Calculated properties

compound & system & theory & remark & result \\
\hline
Ta at the Σ13 (510)[001] symmetric tilt grain boundary in fcc Cu & one solute per 0.98 nm² of boundary area & RPBE & only its sign in r2SCAN was checked against measurements & free-surface minus interface segregation energy per solute atom (Rice-Wang, negative = embrittling), with the most stable site on either fracture surface 0.46 eV \\
Hhfac adsorbed on Al/Cu-terminated θ-CuAl2(101) & Hhfac: hexafluoroacetylacetone (enol) & optB88-vdW//rev-vdW-DF2 & the same calculation in rev-vdW-DF2 missed its lab check on binding energies & harmonic Gibbs free energy of adsorption at 10 Pa and 200 °C -0.63 eV; harmonic Gibbs free energy of adsorption at 10 Pa and 300 °C -0.34 eV; harmonic Gibbs free energy of adsorption at 10 Pa and 400 °C -0.05 eV \\